First-principles data

Within LAK with a full core hole on r2SCAN geometries, an O atom (neighbours Ga at 1.90 Å (which has 5 O), In at 2.10 Å (6 O), Zn at 2.11 Å (4 O), Zn at 2.20 Å (4 O); 2.79 Å from the defect) at an O vacancy (charge 0; the missing O was bonded to 1 Ga and 3 Zn; nearest metals Zn at 1.5 Å, Ga at 1.6 Å, Zn at 2.2 Å, Zn at 2.6 Å and Zn at 2.8 Å) in non-crystalline In–Ga–Zn oxide with [In]:[Ga]:[Zn] = 1:1:4 (remark: such values missed their lab check; a learned potential made the glass; includes a lasting rearrangement of the glass) is found to have an O K-edge absorption onset shift relative to the same atom without the defect of -0.14 eV and a change in oxygen K-edge X-ray absorption centroid energy from that of the same atom without the defect of -0.25 eV.
Within r2SCAN with a full core hole, an O atom (neighbours Ga at 1.84 Å (which has 4 O), Ga at 1.86 Å (4 O), Zn at 1.89 Å (4 O); 2.48 Å from the defect) at an O vacancy (charge +2; the missing O was bonded to 3 Ga; nearest metals Ga at 2.5 Å, Ga at 2.7 Å, Ga at 3.3 Å, Zn at 3.3 Å and Zn at 3.4 Å) in non-crystalline In–Ga–Zn oxide with [In]:[Ga]:[Zn] = 1:2:1 (remark: such values missed their lab check; a learned potential made the glass; includes a lasting rearrangement of the glass) is found to have an O K-edge absorption onset shift relative to the same atom without the defect of 0.15 eV and a change in oxygen K-edge X-ray absorption centroid energy from that of the same atom without the defect of -0.24 eV.
An O atom (neighbours Ga at 1.86 Å (which has 4 O), Ga at 1.88 Å (4 O), Zn at 1.95 Å (4 O); 2.39 Å from the defect) at an O vacancy (charge 0; the missing O was bonded to 2 In, 1 Ga and 1 Zn; nearest metals In at 1.8 Å, In at 1.9 Å, Ga at 2.2 Å, Zn at 2.5 Å and Ga at 3.6 Å) in amorphous In-Ga-Zn oxide (In:Ga:Zn = 1:3:2) was studied in r2SCAN with half a core hole (remark: such values missed their lab check; a learned potential made the glass), where its O K-edge absorption onset shift relative to the same atom without the defect equals 0.17 eV and its change in oxygen K-edge X-ray absorption centroid energy from that of the same atom without the defect equals -0.01 eV.
Within r2SCAN with a full core hole, an O atom (of a hydroxyl; neighbours Zn at 1.98 Å (which has 4 O), Zn at 2.09 Å (4 O), Zn at 2.13 Å (5 O); H at 1.026 Å; 1.03 Å from the defect) at interstitial H (charge +1; as a hydroxyl; nearest metals Zn at 2.3 Å, Zn at 2.3 Å, Zn at 2.5 Å, Zn at 2.5 Å and In at 2.6 Å) in amorphous InZnO_x (In/Zn = 1/3) (remark: such values missed their lab check; a learned potential made the glass) is found to have an O K-edge absorption onset shift relative to the same atom without the defect of 1.60 eV and a change in oxygen K-edge X-ray absorption centroid energy from that of the same atom without the defect of 0.96 eV.